- regular O atom near the interface of amorphous SiO2 on rutile SnO2(101), 3.7 Å into the amorphous SiO2 from interface 1, total charge +1, reaction: O-H → H on another O, sought towards the channel's middle: HSE06 + transition-state theory with a kT/h prefactor (remark: one path at one site in one model; a higher saddle may be missing; the reactants have a lower arrangement; not checked against measurements) order of magnitude, log10(k/s⁻¹), of the forward rate with zero-point vibrational energy correction at 125 °C 5.8, order of magnitude, log10(k/s⁻¹), of the forward rate with zero-point vibrational energy correction at 400 °C 9.0